Calculated properties

magnesium cadmium gallium oxide MgCdGa4O8 [#160] by MACE-MPA-0 (machine-learned potential) => bulk modulus 155 GPa
Ga2Al2Sb3As [#8] by SevenNet-0+D3(BJ) (machine-learned potential) => bulk modulus 53 GPa
ordered PbTe0.75S0.25 [#221] by MACE-MPA-0 (machine-learned potential) => bulk modulus 39 GPa
ordered Sn0.125Ge0.25Si0.625 [#38] by PET-OMat-S (machine-learned potential) => bulk modulus 70 GPa
scandium gallium oxide ScGaO3 [#12] by SevenNet-0 (machine-learned potential) => bulk modulus 138 GPa
magnesium cadmium zinc oxide Mg2CdZn3O6 [#156] by DFT-PBEsol => bulk modulus 168 GPa
Sc2InGaSi4O14 [#5] by SevenNet-l3i5 (machine-learned potential) => bulk modulus 153 GPa
ZnSnPAs [#160] by PET-OMAD-S (machine-learned potential) => bulk modulus 62 GPa
iron copper palladium nitride Fe5CuPd2N2 [#139] by SevenNet-l3i5 (machine-learned potential) => bulk modulus 128 GPa
Ag2MgGeTe4 [Ama2] by PET-MAD-S 1.6+D3(BJ) (machine-learned potential) => bulk modulus 44 GPa
cesium rubidium silver fluoride CsRbAg2F6 [#97] by PET-MAD-S 1.6 (machine-learned potential) (remark: doubtful) => bulk modulus 65 GPa
InAlNSb [#156] by PET-OMAD-S (machine-learned potential) => bulk modulus 68 GPa
In6SbAs4P [#8] by MACE-MPA-0+D3(BJ) (machine-learned potential) => bulk modulus 57 GPa
Ti2WVO8 [Cm] by PET-OMat-S (machine-learned potential) => bulk modulus 159 GPa
ZnGe2SiTe2 [R3m] by DFT (LDA) => bulk modulus 44 GPa
Mn-Fe-Ni compound MnFe2Ni5 [#65] by DFT-PBEsol => bulk modulus 196 GPa
Fe-Pt-Ni compound Fe5PtNi4 [#10] by MACE-MPA-0 (machine-learned potential) => bulk modulus 184 GPa
titanium zirconium niobium oxide Ti2ZrNbO8 [#21] by SevenNet-l3i5 (machine-learned potential) => bulk modulus 162 GPa
GeCSn14 [#216] by PET-MAD-S 1.6 (machine-learned potential) => bulk modulus 44 GPa
ordered In0.25Ga0.75Sb [#215] by MACE-MPA-0 (machine-learned potential) => bulk modulus 47 GPa
Nb8FeCoSi2 [P422] by MACE-MPA-0 (machine-learned potential) => bulk modulus 200 GPa
potassium rubidium nickel oxide KRbNiO2 [#63] by DFT-PBE => bulk modulus 25 GPa
MgCd2ZnSO3 [#6] by MACE-MPA-0 (machine-learned potential) => bulk modulus 50 GPa
BiSb3Te6 [#6] by PET-MAD-S 1.6+D3(BJ) (machine-learned potential) => bulk modulus 28 GPa [measured: Bi0.5Sb1.5Te3 (alloy, R-3m): bulk modulus = 43.7 GPa (initial sample before powdering, 4 mass% excess Te, ultrasonic)]
Al5InP4As2 [#8] by PET-MAD-S 1.6+D3(BJ) (machine-learned potential) => bulk modulus 76 GPa
ordered Ta0.5Nb1.5Mo [#164] by PET-OMat-S (machine-learned potential) => bulk modulus 199 GPa
ordered In0.75Ga0.25P [#215] by MACE-MPA-0 (machine-learned potential) => bulk modulus 70 GPa
scandium indium gallium nitride Sc3In2GaN6 [#12] by MACE-MPA-0+D3(BJ) (machine-learned potential) => bulk modulus 197 GPa
Mg2Hg2SeS3 [#42] by DFT-PBEsol => bulk modulus 56 GPa
Pb2Si3C5 [C2] by PET-OMat-S (machine-learned potential) => bulk modulus 154 GPa
In3GaAlPAs4 [#8] by PET-OMat-S (machine-learned potential) => bulk modulus 55 GPa
Ti4PdPt3Sn2Si2 [Cmm2] by PET-OMAD-S (machine-learned potential) => bulk modulus 151 GPa